Calculated properties

compound & symmetry & system & theory & lattice constant a [Å] & lattice constant c [Å] & mean distance from the doped site to its 6 nearest neighbours [Å] & change in volume per atom [%] \\
\hline
Zr3VIn2C2 & P3m1 & P substituting for C (next to 3 V and 3 Zr), 1 in 8 & r2SCAN & 3.329 & 14.63 & 2.444 & 2.531 \\